First-principles data

[rev-vdW-DF2] α-cristobalite SiO2(101) with 4.9 single silanols per nm², band of the wag of CH2 bonded to C and O (mixed with the umbrella of CH3 bonded to C; 3 modes per cell) at the reacting site after the step O-H* + Hf(OEt)4 → O-Hf(OEt)3* + EtOH, 1.6 nm² cell (remark: such values missed their lab check in r2SCAN+rVV10; the product may have lower forms): intensity-weighted average harmonic wavenumber = 1357 1/cm